Simulation summary

With rev-vdW-DF2, we obtain for the CHCC adsorbate on Ru(0001) a nearest surface Ru distance from adsorbate C of 1.97 Å, a longest C-C bond length in the adsorbate of 1.38 Å and a C-H bond length of the adsorbed species of 1.09 Å.